Computed values

r²SCAN+rVV10 gives the reaction SiHCl3(g) → SiHCl2* + Cl* (dissociative adsorption) at the two atoms of one dimer (bare Si and bare Si) on (001)-(2×1) surface of Si0.75Ge0.25 strained to silicon (−1.0%), hydrogen-terminated away from the reaction site (2.36 nm² cell) (remark: one random arrangement of the alloy) a d(Si-Si) of the new bond, product of 2.34 angstrom and a d(Cl-Si) of the new bond, product of 2.08 angstrom.
PBEsol gives the band of the Hf-O stretch of OH bonded to Hf (the 3rd highest in wavenumber of 3 such; 2 modes per cell) at the reacting site before the step Hf-O-H* + SiCl4 → Hf-O-SiCl3* + HCl (earlier: HfCl4 binds at O-H and loses Cl as HCl, then H2O replaces the grafted group's Cl with OH, releasing HCl (three times)) on α-cristobalite SiO2(101) with 4.9 single silanols per nm² (1.6 nm² cell) (remark: not checked against measurements) an IR intensity per cell from the dynamic dipole normal to the surface of 2.5 km/mol.
r²SCAN+rVV10 predicts that the etch step (*Si)SiF3 + HCl(g) → *SiH + SiClF3(g) (HCl breaking the last Si-Si back bond; once the site has reacted with 2 F2) on F-terminated Si(100)-(2×1) (one F per dimer atom) (1.18 nm² cell) has a transition-state shift in the cell's outward dipole moment, referenced to the surface before the step of -0.10 e Å, a Hirshfeld partial charge on the reacting chlorine in the transition state of -0.09 e and a Hirshfeld partial charge on the reacting hydrogen in the transition state of -0.03 e.
HSE06 predicts that a boron-for-bismuth substitution (B_{Bi}) in alpha-bismuth(III) telluride has a distance between B and its nearest neighbor Te in the 0 charge state of 2.19 angstrom and a B displacement from the ideal lattice site, charge state 0 of 1.28 angstrom.
HISS predicts that nitrogen on oxygen's site with extra fluorine near the interface of amorphous SiO2 on amorphous InGaZnO4, model 2 (3.5 Å into the amorphous InGaZnO4 from interface 1) (remark: one site in one model; a metastable level in HSE06; includes a wider rearrangement of the stack; the same calculation in HSE06 missed its lab check) has a thermodynamic transition level ε(-1/-2) relative to the valence band maximum of amorphous InGaZnO4 of 1.95 eV.
HSE06-D3(BJ)//r²SCAN+rVV10 predicts that the reaction O-H* + GaMe3 → O-GaMe2* + CH4 (first ligand exchange) on hydroxylated monoclinic HfO2(001), with 7.6 bridging OH per nm² (1.06 nm² cell) has a calculated pre-reaction bandgap of the thin slab with surface states included of 5.94 eV, a slab HOMO energy vs. vacuum before reaction of -7.85 eV, a lowest unoccupied energy level of the starting slab with respect to vacuum of -1.92 eV, a calculated electronic gap of the thin slab model with its surface states in the TS structure of 5.30 eV, a calculated band gap of the thin slab after the reaction step (surface states included, any gas-phase product removed) of 5.49 eV and a post-reaction HOMO level of the slab relative to E_vac (any gaseous by-product removed) of -7.14 eV.
HSE06 on r²SCAN geometries gives an O atom (of a hydroxyl; neighbours Zn at 1.93 Å (which has 4 O), Zn at 2.05 Å (5 O), Zn at 2.06 Å (4 O); H at 0.984 Å; 0.98 Å from the defect) at interstitial H (charge +1; as a hydroxyl; nearest metals Zn at 2.3 Å, Zn at 2.6 Å, Zn at 2.6 Å, In at 2.7 Å and In at 2.8 Å) in amorphous 1:1:2 indium-gallium-zinc oxide (remark: such values missed their lab check; a learned potential made the glass) a C_Q(¹⁷O) of -5.22 MHz and a quadrupolar asymmetry of 0.35.
RPBE gives a 6-atom Ag cluster on bare Ta-terminated θ-TaN(0001) (lowest form found, unreacted with the surface) (remark: the same calculation in r2SCAN+rVV10 missed its lab check) a binding energy per atom relative to isolated adatoms (positive = bound) of -0.07 eV, a binding energy of one atom to the rest of the adsorbed cluster, relative to an isolated adatom (positive if bound) of -0.13 eV, an energy per atom relative to the bulk metal of -0.50 eV, an E_b = (E_slab + n E_atom − E_cluster/slab)/n of 2.52 eV, an energy cost of dividing into two surface-bound clusters with 4 and 2 atoms of -0.16 eV and an energy cost of dividing into two surface-bound clusters with 3 and 3 atoms of -0.18 eV.
LAK on r²SCAN geometries predicts that an O atom (bonded to 2 In and 1 Ga; 3.44 Å from the defect) at an O vacancy holding one H (charge +1; as H on metal; the missing O was bonded to 1 Ga and 2 Zn; nearest metals Ga at 1.9 Å, Zn at 2.0 Å, Zn at 2.3 Å, In at 3.0 Å and Ga at 3.4 Å) in amorphous 5:1:3 indium-gallium-zinc oxide (remark: such values missed their lab check; a learned potential made the glass; the sign means little, as η is near 1) has a C_Q(¹⁷O) of -4.26 MHz.
B2GP-PLYP-D3(BJ)//ωB97X-D3(BJ) gives gaseous AsI (name: arsenic monoiodide) (remark: not checked against measurements; probably a little low, as the bonds to iodine come out too short) a vertical electron affinity of 1.30 eV and a negative-ion vertical detachment energy of 1.45 eV.
RPBE//rev-vdW-DF2 predicts that the CHCHO* fragmentation step giving HCO* + CH* on an Mo(111) slab has an activation energy from the adsorbed reactant of 1.00 eV.
ωB97M-V//ωB97X-D3(BJ) gives the reaction RuH2Cl⁺(g, rearranged) → RuHCl(g) + H⁺(g) (remark: not checked against measurements; a ground state's spin is unsure) a dissociation energy (T = 0 K) of 7.77 eV.
transition-state theory on r²SCAN+rVV10 (no better than guessing on published processes) gives the initial uptake of trimethylaluminium after the inhibitor (dimethylamino)trimethylsilane (100 Pa; a layer with a one-molecule gap in each cell wherever it stays) on bare Cu(111) versus amorphous SiO2 with 4.1 OH per nm² (precursor at 10 Pa) (remark: this method missed its lab check on sticking probabilities; first steps on ideal surfaces, not a film's selectivity; one patch of a glass that a learned potential made; the limits are for a further step that takes 1 s or no time; the slab has a lower form; this approach missed its lab check on selectivity; uptake on Cu(111) may be too high; uptake on SiO2 is rough) a log10 uptake-rate ratio, Cu(111) over SiO2, at 150 °C (lower bound) of 0.0, a log10 uptake-rate ratio, Cu(111) over SiO2, at 250 °C (lower bound) of 0.3, a maximum log10 ratio of uptake rates, Cu(111) over SiO2, at 150 °C (upper bound) of 2.6 and a maximum log10 ratio of uptake rates, Cu(111) over SiO2, at 250 °C (upper bound) of 3.3.
r²SCAN on r²SCAN+rVV10 geometries gives the reaction Si-H + H2O → Si-OH + H2 of one molecule with one Si-H bond in SiN:H (amorphous, H content 20 at.%, model Si44N62H26) (at the bond with the lowest transition state found) (remark: barely checked against measurements; the glass is a bond-switching model; probably about 0.2 eV too low, to judge by coupled cluster on molecules) an activation energy relative to the molecule's lowest-energy state next to the bond of 0.48 eV.
HSE06 (partly with r²SCAN force constants) + T-matrix and Boltzmann transport predicts that an oxygen-for-phosphorus substitution (O_{P}) in zinc blende gallium(III) phosphide (charge +1, no free-carrier scattering, 1e20 defects/cm³) (remark: the same calculation in r2SCAN missed its lab check on dopants that give free carriers; the defect's scattering is probably a little low) has an average phonon-defect relaxation rate 1/τ at 0.5 THz, force-constant change only of 0.036 ns⁻¹, an average phonon-defect relaxation rate 1/τ at 1 THz, force-constant change only of 0.82 ns⁻¹, an average phonon-defect relaxation rate 1/τ at 1.5 THz, force-constant change only of 9.8 ns⁻¹, an average phonon-defect relaxation rate 1/τ at 2 THz, force-constant change only of 85 ns⁻¹ and an average phonon-defect relaxation rate 1/τ at 3 THz, force-constant change only of 39 ns⁻¹.
transition-state theory with Eckart tunneling on ωB97M-V//ωB97X-D3(BJ) predicts that the gas-phase reaction Hf(MeCp)2(CH3)2 + Si(NH2)4 → Hf(NHSi(NH2)3)(MeCp)2(CH3) + CH4 (second reactant: a molecular model of an amino group; surface modeled: silicon nitride) (remark: not checked against measurements) has a log10 k at 100 °C (high-pressure limit, k in cm³ molecule⁻¹ s⁻¹) of -25.5, a log10 k at 200 °C (high-pressure limit, k in cm³ molecule⁻¹ s⁻¹) of -23.8, a log10 k at 300 °C (high-pressure limit, k in cm³ molecule⁻¹ s⁻¹) of -22.6 and a log10 k at 400 °C (high-pressure limit, k in cm³ molecule⁻¹ s⁻¹) of -21.8.
r²SCAN on HSE06 geometries gives a carbon-for-nitrogen substitution (C_{N}) in orthorhombic disilicon dinitride oxide (Si2N2O) (No. 36) (charge 0, spin 1/2, about C1 symmetry, nucleus: O with 2 Si at 1.62 Å, 2.76 Å from the atom with the most spin) a ¹⁷O nuclear quadrupole coupling e²Qq/h of -4.90 MHz and a ∫(ρ↑ − ρ↓) dV over the atom's Voronoi cell of 0.023 electrons.
CCSD(T)//PBE0-D3(BJ) predicts that the gas-phase reaction Ta(allyl)Cl4 → TaCl4 + allyl (remark: not checked against measurements; the program warned about an electronic state) has a bond dissociation enthalpy, ΔH_298 of 187.7 kJ mol⁻¹.
ωB97M-V/SMD//B3LYP-D4 with no outer waters predicts that aqueous [In(C10H12N2O8)(H2O)2]⁻ (dodecahedral, singlet, ligand bound by 2 amine N and 4 carboxyl O; ligand, in any protonation state: ethylenediaminetetraacetate) has an In IAO atomic charge of 1.41 e, an intrinsic atomic orbital charge on the ethylenediaminetetraacetate ligand of -2.63 e, a mean q_IAO per H₂O ligand of 0.11 e and an IAO charge on the most positive H of 0.420 e.
ωB97M-V//ωB97X-D3(BJ) gives gaseous Si(OCH3)3(CH2CH2CH2) a multiplicity of the most stable spin state of 2.
rev-vdW-DF2 predicts that a single I_Co defect in the first atomic layer of CoSi2(110) (Co/Si termination) (I relaxes off the site) (remark: this method missed its lab check on pure metals) has a substitution energy with I referenced to HI(g) − ½ H2(g) and Co to ferromagnetic bulk Co of -0.22 eV and an energy of segregation from the corresponding site 3.8 Å deep to this site (negative if favorable) of -5.03 eV.
LAK on r²SCAN geometries gives an O atom (bonded to 1 In and 3 Ga; 3.73 Å from the defect) at an O vacancy (charge 0; the missing O was bonded to 1 In and 2 Ga; nearest metals In at 1.6 Å, Ga at 1.7 Å, Ga at 2.1 Å, Ga at 3.5 Å and Ga at 3.7 Å) in amorphous In-Ga-Zn oxide (In:Ga:Zn = 1:2:1) (remark: such values missed their lab check; a learned potential made the glass) a C_Q(¹⁷O) of -2.24 MHz.
LAK on r²SCAN geometries predicts that an O atom (bonded to 2 In and 1 Zn; 2.56 Å from the defect) at interstitial H (charge -1; as H on metal; nearest metals In at 2.1 Å, In at 2.2 Å, In at 2.2 Å, In at 2.9 Å and Zn at 2.9 Å) in amorphous 5:1:6 indium-gallium-zinc oxide (remark: such values missed their lab check; a learned potential made the glass; usually not the lowest form at this charge) has a C_Q(¹⁷O) of 4.79 MHz.
PBE0-D3(BJ)//ωB97X-D3(BJ) predicts that the gas-phase ion-pair formation e⁻ + InMe2(SH) → InMe(SH)⁺ + CH3⁻ + e⁻ (remark: not checked against measurements) has a thermochemical threshold E_th(0 K) of 9.18 eV.